Simulation summary

Calculations on TiVAl₂ (P4/mmm) with r²SCAN yield a mean Ti Bader volume of 12.0 Å^3, a mean V Bader volume of 15.0 Å^3 and a mean Al Bader volume of 17.3 Å^3.

Calculations on SrLaCuTe₂S (Cmcm) with r2SCAN+rVV10 yield a mean Sr Bader volume of 20.1 Å^3, a mean La Bader volume of 21.5 Å^3, a mean Cu Bader volume of 16.0 Å^3, a mean Te Bader volume of 40.9 Å^3 and a mean S Bader volume of 28.4 Å^3.